Computed values

DFT-LDA gives ordered BaZr$_{0.5}$Hf$_{0.5}$O$_3$ (P4/mmm) (relaxed from Pmmm) a relative total energy (P4/mmm phase taken as zero) of 0.00 meV per atom.
PBEsol+U gives Ba2ZrTiO6 (Fm-3m) (remark: doubtful: it includes the strain energy of another functional's geometry) a relative total energy (P4/mmm phase taken as zero) of -10.99 meV per atom.